Calculated properties

Crystal & Case & Theory & Remark & Result \\
\hline
amorphous-phase InGaZnO4 & O atom (bonded to 1 In and 2 Ga; 3.90 Å from the defect) at interstitial H (charge +1; as a hydroxyl; nearest metals Ga at 2.4 Å, Zn at 2.5 Å, Zn at 2.7 Å, Zn at 2.8 Å and Ga at 3.0 Å) & LAK on r2SCAN geometries & such values missed their lab check; a learned potential made the glass & ¹⁷O quadrupolar coupling constant C_Q 5.22 MHz \\
freestanding (001)-oriented HfO2 thin film 6 cation layers thick, cut from the ferroelectric orthorhombic Pca2_1 phase & c as the polar axis, 1×2 slab, 1 O²⁻ removed from the negative side and placed on the positive side in each 52 Å² cell & PBEsol on r2SCAN+rVV10 geometries & not checked against measurements; rough, as the bare film leaves this phase & energy change relative to the bare film per pair of surface charges added (negative = favorable) 2.821 eV \\
OH-terminated α-cristobalite SiO2(101), 4.9 single SiOH/nm² & reaction O-H* + RuCpEt(CO)2 → O-Ru(C5H5)(CO)2* + C2H6 (first ligand exchange), 1.63 nm² surface cell & r2SCAN+rVV10 & - & product-state bond length of the newly formed Ru–O bond 2.11 Å \\
ZnO & interstitial Co (Co_i), optimal growth conditions for doping, Co at 0 eV on a chemical-potential scale where the pure element is 0 & r2SCAN with HSE06 band edges & a lower state may be missing; not checked against measurements & charge-state +2 formation energy (E_F at the VB maximum) -1.04 eV; charge-state +1 formation energy (E_F at the VB maximum) 0.98 eV; formation energy ΔE_f with the Fermi level at the center of the bandgap 1.51 eV \\
Al(C2H5)F2(a) → AlF2(a) + C2H5(a), NiAl(110), Al/Ni termination & - & harmonic transition-state theory on optB88-vdW//rev-vdW-DF2 & the same calculation in rev-vdW-DF2 missed its lab check on barriers & 200 °C forward rate constant, log10(k/s⁻¹) 3.9; 300 °C forward rate constant, log10(k/s⁻¹) 5.4; 400 °C forward rate constant, log10(k/s⁻¹) 6.5; common logarithm of the rate constant of the back reaction in s⁻¹ per site, at 300 °C and unit coverages 10.6; log10 of the reaction probability per incident gas molecule at 300 °C 0.0 \\
non-crystalline TiO2 with 4.1 surface OH groups per square nanometer & reaction O-H* + Ru(tmm)(CO)3 → O-Ru(CO)3(tmm·H)* (Ru(tmm)(CO)3 = tricarbonyl(trimethylenemethane)ruthenium) at a full inhibitor layer of acetylacetone (enol) (bound by Hacac + OH* → C5H7O2* + H2O; 2.0 per nm²), at a gas pressure of 10 Pa, in a 1.46 nm² simulation cell & transition-state theory on r2SCAN+rVV10 & not checked against measurements; from a constrained structure, not a true saddle; one patch of a glass that a learned potential made; the product can fall back, so it assumes a further step that takes 1 s; with estimated vibrations & log10 of the net turnover frequency in s⁻¹ at 150 °C, neglecting competing reactions -12.1; log10 of the net turnover frequency in s⁻¹ at 250 °C, neglecting competing reactions -12.4; log10 of the net turnover frequency in s⁻¹ at 350 °C, neglecting competing reactions -12.7 \\
isolated neutral Ar–Ti atom pair & energies in the center-of-mass system, collision at zero impact parameter, lowest state found & scalar-relativistic Hartree-Fock & not checked against measurements & r_min at 1000 eV 0.4751 Å; r_min at 3000 eV 0.3107 Å \\
L12 Al3Sc Σ5 (210)[001] symmetric tilt boundary with Zn replacing Sc & 2.68 solute atoms/nm² & r2SCAN + Landauer transport & this method missed its lab check on pure metals' clean boundaries; may not be converged & additional specific resistance due to the solute 0.57 fΩ m²; RA product 2.10 fΩ m²; mean electron reflectivity 54.8 %; Landauer conductance per unit area 0.2604 ×10¹⁵ S/m² \\